Crystal & Space group & System & Method & Remark & Result \\
\hline
hexagonal AsBCa$_3$O$_3$ & P6$_3$/mmc, no. 194 & point defect $\mathrm{V_{Ca}}^{×}$ (6-fold site), periodic cell with 48 atoms & r2SCAN+D3(BJ) & doubtful: the moment doesn't fit the electron count, so bands are partly filled on this k-mesh & cell spin magnetic moment 1.154 μB; highest spin moment of any atom 0.153 μB \\
Ca4In2N & I41/amd & C substituting for N, 1 in 4 & GGA-PBEsol & - & energy of substitution 3.59 eV \\